Computed values

| formula | space group | theory | remark | result |
|---|---|---|---|---|
| SrGaH5 | Pnma | r2SCAN | - | band-gap shift per unit pressure 52.1 meV/GPa; calculated volume deformation potential of the band gap aV -1.39 eV; calculated hydrostatic deformation potential of the lowest direct gap (dE/d ln V) -1.86 eV; K 26.7 GPa |
| Sc2Te2S2O13 | P-1 | r2SCAN | - | band-gap shift per unit pressure -48.1 meV/GPa; calculated volume deformation potential of the band gap aV 1.88 eV; calculated hydrostatic deformation potential of the lowest direct gap (dE/d ln V) 1.67 eV; K 39.2 GPa |
| CuAs2O6 | C2/c | r2SCAN | - | band-gap shift per unit pressure -14.4 meV/GPa; calculated volume deformation potential of the band gap aV 0.91 eV; calculated hydrostatic deformation potential of the lowest direct gap (dE/d ln V) 0.93 eV; normalized volume derivative of the magnetic moment, (V/M)(dM/dV) -0.16; K 62.8 GPa |
| AgMoSbO6 | P-31c | r2SCAN | - | band-gap shift per unit pressure -58.0 meV/GPa; calculated volume deformation potential of the band gap aV 3.44 eV; calculated hydrostatic deformation potential of the lowest direct gap (dE/d ln V) 2.75 eV; K 59.3 GPa |
| BaSrMnS3 | Pnma | r2SCAN+rVV10 | - | band-gap shift per unit pressure -50.3 meV/GPa; calculated volume deformation potential of the band gap aV 2.58 eV; calculated hydrostatic deformation potential of the lowest direct gap (dE/d ln V) 2.58 eV; normalized volume derivative of the magnetic moment, (V/M)(dM/dV) 0.12; K 51.3 GPa |
| Sc2O2Se | I4/mmm | r2SCAN | - | band-gap shift per unit pressure 15.3 meV/GPa; calculated volume deformation potential of the band gap aV -1.60 eV; calculated hydrostatic deformation potential of the lowest direct gap (dE/d ln V) -1.65 eV; K 105 GPa |
| C8H10FN3O5 | P21 | r2SCAN+rVV10 | - | band-gap shift per unit pressure -40.3 meV/GPa; calculated volume deformation potential of the band gap aV 0.66 eV; calculated hydrostatic deformation potential of the lowest direct gap (dE/d ln V) 0.72 eV; K 16.4 GPa |
| CaWSbO6 | C2/c | r2SCAN+U | - | band-gap shift per unit pressure -6.3 meV/GPa; calculated volume deformation potential of the band gap aV 0.58 eV; calculated hydrostatic deformation potential of the lowest direct gap (dE/d ln V) -0.04 eV; normalized volume derivative of the magnetic moment, (V/M)(dM/dV) 0.19; K 91.6 GPa |
| CoSc7Br12 | R-3 | r2SCAN+rVV10 | - | band-gap shift per unit pressure -66.2 meV/GPa; calculated volume deformation potential of the band gap aV 1.96 eV; calculated hydrostatic deformation potential of the lowest direct gap (dE/d ln V) 1.89 eV; K 29.5 GPa |
| C26H22Cu3N8O10 | P-1 | r2SCAN+rVV10 | - | band-gap shift per unit pressure -23.3 meV/GPa; calculated volume deformation potential of the band gap aV 0.50 eV; calculated hydrostatic deformation potential of the lowest direct gap (dE/d ln V) 0.48 eV; K 21.7 GPa |
| CaBiO3 | P21/c | r2SCAN | - | band-gap shift per unit pressure 1.5 meV/GPa; calculated volume deformation potential of the band gap aV -0.18 eV; calculated hydrostatic deformation potential of the lowest direct gap (dE/d ln V) -0.69 eV; K 123 GPa |
| AgAlSe2 | P3m1 | r2SCAN | - | band-gap shift per unit pressure 45.2 meV/GPa; calculated volume deformation potential of the band gap aV -3.12 eV; calculated hydrostatic deformation potential of the lowest direct gap (dE/d ln V) -3.01 eV; K 69.2 GPa |
| RbWF6 | P-1 | r2SCAN+U | - | band-gap shift per unit pressure -35.8 meV/GPa; calculated volume deformation potential of the band gap aV 0.63 eV; calculated hydrostatic deformation potential of the lowest direct gap (dE/d ln V) 0.30 eV; normalized volume derivative of the magnetic moment, (V/M)(dM/dV) 0.01; K 17.5 GPa |
| cooperite (PtS) | - | r2SCAN | - | band-gap shift per unit pressure 20.8 meV/GPa; calculated volume deformation potential of the band gap aV -2.83 eV; calculated hydrostatic deformation potential of the lowest direct gap (dE/d ln V) -2.83 eV; K 136 GPa |
| La2Cl5 | P21/m | r2SCAN+rVV10 | - | band-gap shift per unit pressure -4.3 meV/GPa; calculated volume deformation potential of the band gap aV 0.14 eV; calculated hydrostatic deformation potential of the lowest direct gap (dE/d ln V) -0.12 eV; normalized volume derivative of the magnetic moment, (V/M)(dM/dV) 0.06; K 33.3 GPa |
| Dy2W3O12 | C2/c | r2SCAN | 4f levels left out | band-gap shift per unit pressure 11.5 meV/GPa; calculated volume deformation potential of the band gap aV -0.94 eV; calculated hydrostatic deformation potential of the lowest direct gap (dE/d ln V) -0.89 eV; K 81.8 GPa |
| Ba3Sr2CaO6 | C2/m | r2SCAN | - | band-gap shift per unit pressure -22.6 meV/GPa; calculated volume deformation potential of the band gap aV 1.91 eV; calculated hydrostatic deformation potential of the lowest direct gap (dE/d ln V) 1.92 eV; K 84.8 GPa |
| SnVO4 | Cmmm | r2SCAN+U | - | band-gap shift per unit pressure 1.5 meV/GPa; calculated volume deformation potential of the band gap aV -0.35 eV; calculated hydrostatic deformation potential of the lowest direct gap (dE/d ln V) -0.42 eV; normalized volume derivative of the magnetic moment, (V/M)(dM/dV) 0.57; K 232 GPa |
| Na6SrI8 | Fm-3m | r2SCAN+rVV10 | - | band-gap shift per unit pressure 161 meV/GPa; calculated volume deformation potential of the band gap aV -2.62 eV; calculated hydrostatic deformation potential of the lowest direct gap (dE/d ln V) -2.62 eV; K 16.2 GPa |
| C12H12CaN2O8 | P21/c | r2SCAN+rVV10 | - | band-gap shift per unit pressure -58.0 meV/GPa; calculated volume deformation potential of the band gap aV 1.18 eV; calculated hydrostatic deformation potential of the lowest direct gap (dE/d ln V) 1.22 eV; K 20.3 GPa |
| Sr2TeSe | R3m | r2SCAN+rVV10 | - | band-gap shift per unit pressure -52.8 meV/GPa; calculated volume deformation potential of the band gap aV 2.12 eV; calculated hydrostatic deformation potential of the lowest direct gap (dE/d ln V) 1.60 eV; K 40.1 GPa |
| C14H20N6O8S2Zn | P-1 | r2SCAN+rVV10 | - | band-gap shift per unit pressure -20.8 meV/GPa; calculated volume deformation potential of the band gap aV 0.30 eV; calculated hydrostatic deformation potential of the lowest direct gap (dE/d ln V) 0.29 eV; K 14.3 GPa |
| BiInTe | Pnma | r2SCAN+rVV10 | - | band-gap shift per unit pressure -299 meV/GPa; calculated volume deformation potential of the band gap aV 6.39 eV; K 21.4 GPa |
| CaLaAgTe3 | P21/m | r2SCAN+rVV10 | - | band-gap shift per unit pressure -57.0 meV/GPa; calculated volume deformation potential of the band gap aV 2.25 eV; calculated hydrostatic deformation potential of the lowest direct gap (dE/d ln V) 1.78 eV; K 39.4 GPa |
| Sr5Sb3F | I4/mcm | r2SCAN+rVV10 | - | band-gap shift per unit pressure -43.3 meV/GPa; calculated volume deformation potential of the band gap aV 1.61 eV; calculated hydrostatic deformation potential of the lowest direct gap (dE/d ln V) -1.34 eV; K 37.1 GPa |
| CaZnTi2O6 | C2/c | r2SCAN | - | band-gap shift per unit pressure 9.6 meV/GPa; calculated volume deformation potential of the band gap aV -0.84 eV; calculated hydrostatic deformation potential of the lowest direct gap (dE/d ln V) -0.80 eV; K 87.5 GPa |
| Ba2MnHfO6 | Fm-3m | r2SCAN+U | - | band-gap shift per unit pressure 47.3 meV/GPa; calculated volume deformation potential of the band gap aV -8.20 eV; calculated hydrostatic deformation potential of the lowest direct gap (dE/d ln V) -8.20 eV; normalized volume derivative of the magnetic moment, (V/M)(dM/dV) 0.62; K 173 GPa |
| Sr2Ca3P4 | P21/c | r2SCAN | - | band-gap shift per unit pressure -33.2 meV/GPa; calculated volume deformation potential of the band gap aV 1.69 eV; calculated hydrostatic deformation potential of the lowest direct gap (dE/d ln V) 1.82 eV; K 50.8 GPa |
| AgCrF5 | C2/m | r2SCAN+U | - | band-gap shift per unit pressure 3.4 meV/GPa; calculated volume deformation potential of the band gap aV -0.24 eV; calculated hydrostatic deformation potential of the lowest direct gap (dE/d ln V) -0.29 eV; normalized volume derivative of the magnetic moment, (V/M)(dM/dV) 0.08; K 71.1 GPa |
| Sr3Ga2N4 | C2/c | r2SCAN | - | band-gap shift per unit pressure 55.6 meV/GPa; calculated volume deformation potential of the band gap aV -5.45 eV; calculated hydrostatic deformation potential of the lowest direct gap (dE/d ln V) -5.45 eV; K 98.0 GPa |
| MnSn2O6 | P42/mnm | r2SCAN+U | - | band-gap shift per unit pressure 39.9 meV/GPa; calculated volume deformation potential of the band gap aV -8.51 eV; calculated hydrostatic deformation potential of the lowest direct gap (dE/d ln V) -8.53 eV; normalized volume derivative of the magnetic moment, (V/M)(dM/dV) 0.57; K 213 GPa |
| ZnMn3O7 | R-3 | r2SCAN+U | - | band-gap shift per unit pressure 19.3 meV/GPa; calculated volume deformation potential of the band gap aV -1.90 eV; calculated hydrostatic deformation potential of the lowest direct gap (dE/d ln V) -2.52 eV; normalized volume derivative of the magnetic moment, (V/M)(dM/dV) 0.25; K 98.5 GPa |